When the aqueous SiF3-OSiF3 + HF2⁻ reaction (Si–O cleavage, SiO2 cluster model) (plus 3 explicit H2O, etchant conc. 1 M, proceeding associatively) is calculated with ωB97M-V/SMD//B3LYP-D4 (remark: this method missed its lab check), the ΔE_elec of the first intermediate (adduct) vs. separated reactants is -109.7 kJ mol⁻¹, the SCF energy of TS2 relative to the separated reactants, Si-F bond making with H transfer is -104.0 kJ mol⁻¹ and the third-transition-state electronic energy ΔE measured from the isolated reactants (Si–O bond scission accompanied by H transfer) is -115.8 kJ mol⁻¹.